Calculated properties

PBEsol ΔSCF on r²SCAN+rVV10 geometries run on chlorinated α-Al₂O₃(0001) slab with a terminal Cl density of 5.1 nm⁻² and a bridging OH density of 5.1 nm⁻², surface Al atom (bonded to 3 O, and to N of the adsorbate; 2.1 Å below the adsorbate-free surface's top heavy atom; one of 2 alike) beside the adsorbed product of the step O-H* + Hf(NEtMe)4 → O-Hf(NEtMe)3* + HNEtMe, coverage 0.73 per nm² (remark: its lab check passed, but had no case like this; its calibration, in a metal, may not carry over; the product may have lower forms) finished: core-level Al 2p3/2 binding energy (from the vacuum level of the adsorbate-free surface, calibrated to one measured line) = 80.30 eV